First-principles data

1. P2 Ti1 (Pnma, No. 62): r2SCAN meta-GGA thermal expansion coefficient along the a axis at 300 K 11.0 ppm/K, α_b (300 K) 9.9 ppm/K, c-axis CTE at 300 K 9.5 ppm/K
2. Ba1 Cu2 O2 (I4₁/amd, No. 141): r2SCAN meta-GGA thermal expansion coefficient along the a axis at 300 K 21.0 ppm/K, α_b (300 K) 21.0 ppm/K, c-axis CTE at 300 K -11.3 ppm/K
3. Be2SnGeAs4 (I-4): r2SCAN meta-GGA thermal expansion coefficient along the a axis at 300 K 6.0 ppm/K, α_b (300 K) 6.0 ppm/K, c-axis CTE at 300 K 7.1 ppm/K
4. beta-Ge₃N₄: r2SCAN meta-GGA thermal expansion coefficient along the a axis at 300 K 1.5 ppm/K, α_b (300 K) 1.5 ppm/K, c-axis CTE at 300 K 2.0 ppm/K
5. Ag1 P1 Pd5 (P4/mmm, No. 123): r2SCAN meta-GGA thermal expansion coefficient along the a axis at 300 K 12.9 ppm/K, α_b (300 K) 12.9 ppm/K, c-axis CTE at 300 K 13.9 ppm/K
6. Ca1 Hg2 (P6/mmm, No. 191): r2SCAN meta-GGA thermal expansion coefficient along the a axis at 300 K 17.0 ppm/K, α_b (300 K) 17.0 ppm/K, c-axis CTE at 300 K 51.0 ppm/K
7. Ru (P63/mmc): r2SCAN meta-GGA thermal expansion coefficient along the a axis at 300 K 9.4 ppm/K, α_b (300 K) 9.4 ppm/K, c-axis CTE at 300 K 5.6 ppm/K; vs measured: Ru (hcp, P63/mmc): linear thermal expansion coefficient = 6.7 10⁻⁶/K (in the basal plane, 300 K); Ru (hexagonal, P63/mmc): linear thermal expansion coefficient = 8.8 10⁻⁶/K (along c, 323 K)